Computed values

Formula & System & Method & Remark & Stable charge with the Fermi level at the VBM of Al0.25Ga0.75N [e] & Stable charge with the Fermi level at the CBM of Al0.25Ga0.75N [e] \\
\hline
N on O's site near the interface of SiO2 on the polar faces of Al0.25Ga0.75N & 5.5 Å into the amorphous SiO2 from interface 2, the N face, (000-1), of Al0.25Ga0.75N against SiO2, at a site bonded to 2 Si & HISS & one site in one model; shallow levels aren't counted; a more oxidized form may be more stable; its depth differs with its charge & 3 & -1 \\